Simulation summary

RPBE at r2SCAN's lattice run on diamond cubic silicon (No. 227), substitutional beryllium impurity, charge -1, C3v but nearly Td symmetry, local vibrational mode: the highest of 2, mainly a stretch of Si-Be, degenerate finished: harmonic wavenumber for a supercell of 64 lattice sites = 586 1/cm